tetragonal perovskite O3PbTi, erbium atom occupying a titanium lattice site
functional: DFT (r2SCAN)
Bader charge of the Er atom in charge state -1: 2.14 e